Computed values

## BaSrNbTiO6 (space group P4mm), +1.2% biaxial strain in the (001) plane
PBEsol results
calculated band gap: 0.00 eV